DFT results

r²SCAN gives La2BiCuS5 (Pnma) a mean electron effective mass of 1.70 m_e.
r²SCAN predicts that orthorhombic LiPbS<sub>4</sub>U (Imma, orthorhombic) has a mean electron effective mass of 8.30 m_e.
r2SCAN+U predicts that tetragonal HfMnO<sub>6</sub>Pt (P4<sub>2</sub>nm, tetragonal) has a mean electron effective mass of 1.40 m_e.
r2SCAN+rVV10 predicts that monoclinic Cl<sub>6</sub>In<sub>3</sub>K<sub>2</sub>Na (C2/m, monoclinic) has a mean electron effective mass of 0.94 m_e.